At the hybrid DFT (HSE06) level, Pd on Si's site in beta-Si3N4 (P63/m) (charge -2, spin 1, about Cs symmetry, nucleus: Si with 4 N at 1.64 to 1.77 Å, 2.95 Å from the atom with the most spin, mean of 2 alike) (remark: the isotropic part lacks core polarization) shows a ²⁹Si principal hyperfine coupling constant (smallest in magnitude) of -1.56 MHz, an intermediate-magnitude principal value of the ²⁹Si hyperfine tensor of -2.51 MHz and a largest-magnitude principal component of A(²⁹Si) of -3.64 MHz.